{"formula": "LiAgF2", "sg": "I-42d", "case": "Pb substituting for Li, 1 in 8", "xc": "GGA-PBEsol", "remark": "doubtful: it includes the strain energy of another functional's geometry", "ΔE_sub [eV]": 2.6}
{"formula": "Cd3Zn3S5Te", "sg": "#156", "case": "Al-on-Zn substitution (site 1 of 3), 1 in 9", "xc": "PET-OMat-S (machine-learned potential)", "ΔE_sub [eV]": 0.1}
{"formula": "K2Hg2BiSb", "sg": "#187", "case": "Ag-on-Hg substitution (next to 3 Sb), 1 in 8", "xc": "GGA-PBE", "remark": "doubtful: it includes the strain energy of another functional's geometry", "ΔE_sub [eV]": 0.5}
{"formula": "rhombohedral Ca3SiO5", "case": "Cl-on-O substitution (site 6 of 9), 1 in 15", "xc": "r²SCAN", "ΔE_sub [eV]": 5.0}
{"formula": "Ge2HfN4", "sg": "#9", "case": "C-on-N substitution (site 4 of 4), 1 in 16", "xc": "GGA-PBEsol", "ΔE_sub [eV]": 2.5}
{"formula": "Ge3Si", "sg": "P63mc", "case": "As substituting for Ge (next to 1 Ge and 3 Si), under -1.6% of biaxial strain in the (0001) plane, 1 in 24", "xc": "SCAN", "remark": "doubtful: it includes the strain energy of another functional's geometry", "ΔE_sub [eV]": 0.6}
{"formula": "tetragonal WSi2", "sg": "#139", "case": "Ta-on-W substitution, under -3.6% of biaxial strain in the (001) plane, 1 in 9", "xc": "GGA-PBEsol", "ΔE_sub [eV]": -0.1}
{"formula": "CuAu-type NaBi", "case": "Cd-on-Bi substitution, 1 in 16", "xc": "PET-MAD-S 1.6 (machine-learned potential)", "ΔE_sub [eV]": 0.4}
{"formula": "HfZr3O8", "sg": "#115", "case": "Y-on-Zr substitution (site 2 of 2), 1 in 12", "xc": "vdW-DF-cx", "remark": "doubtful: it includes the strain energy of another functional's geometry", "ΔE_sub [eV]": 2.1}
{"formula": "HfTe2", "sg": "Fd-3m", "case": "Ti substituting for Hf, 1 in 16", "xc": "r²SCAN", "ΔE_sub [eV]": 0.6}
{"formula": "W4S7Te", "sg": "P3m1", "case": "Sc substituting for W (site 4 of 4), 1 in 12", "xc": "PET-OMat-S+D3(BJ) (machine-learned potential)", "ΔE_sub [eV]": -0.5}
{"formula": "rhombohedral GeTe", "case": "Bi-on-Te substitution, under +1% of biaxial strain in the (0001) plane, 1 in 16", "xc": "PET-MAD-S 1.6 (machine-learned potential)", "ΔE_sub [eV]": 0.9}
{"formula": "RbKAs2F12", "sg": "#2", "case": "Ge-on-As substitution, 1 in 4", "xc": "PET-OMat-S+D3(BJ) (machine-learned potential)", "ΔE_sub [eV]": 1.0}
{"formula": "Sr2PbTiO6", "sg": "P4mm", "case": "V substituting for Ti, 1 in 4", "xc": "revTPSS", "remark": "doubtful: it includes the strain energy of another functional's geometry", "ΔE_sub [eV]": 2.1}
{"formula": "Hf3ZrSe8", "sg": "P2/m", "case": "As substituting for Se (site 2 of 4), 1 in 16", "xc": "DFT-LDA", "remark": "doubtful: it includes the strain energy of another functional's geometry", "ΔE_sub [eV]": 1.9}
{"formula": "Ga2PAs", "sg": "#156", "case": "Sn-on-P substitution, 1 in 9", "xc": "PET-OMat-S (machine-learned potential)", "ΔE_sub [eV]": 1.6}
{"formula": "Si7C", "sg": "P-43m", "case": "P substituting for C, 1 in 4", "xc": "GGA-PBE", "ΔE_sub [eV]": -1.5}
{"formula": "PbRu3O8", "sg": "#12", "case": "Bi-on-Ru substitution (site 2 of 2), 1 in 6", "xc": "GGA-PBEsol", "remark": "doubtful", "ΔE_sub [eV]": 1.7}
{"formula": "beta-Mn-type Mo3Al2C", "case": "Si-on-C substitution, 1 in 4", "xc": "MACE-MPA-0 (machine-learned potential)", "ΔE_sub [eV]": 1.0}
{"formula": "Ba2CuO2Cl", "sg": "#166", "case": "Zn-on-Cu substitution, 1 in 4", "xc": "GGA-PBE", "remark": "doubtful: it includes the strain energy of another functional's geometry", "ΔE_sub [eV]": 1.0}
{"formula": "GeSi3", "sg": "P-4m2", "case": "Sb substituting for Ge, 1 in 8", "xc": "MACE-MPA-0 (machine-learned potential)", "ΔE_sub [eV]": 0.6}
{"formula": "CdMg3O4", "sg": "#115", "case": "Al-on-Mg substitution (site 2 of 2), 1 in 12", "xc": "r²SCAN", "ΔE_sub [eV]": -0.6}
{"formula": "galena (PbS)", "sg": "#225", "case": "As-on-S substitution, 1 in 16", "xc": "DFT-LDA", "remark": "doubtful: it includes the strain energy of another functional's geometry", "ΔE_sub [eV]": 1.7}
{"formula": "SnGeSi3", "sg": "R3m", "case": "Al substituting for Si (site 2 of 6), 1 in 18", "xc": "r²SCAN", "ΔE_sub [eV]": 0.2}